DFT results

Q: What does DFT-r2SCAN give for Magnéli phase V6O11?
A: The calculated E_CBM − E_VBM in the gapped spin channel is 3.24 eV.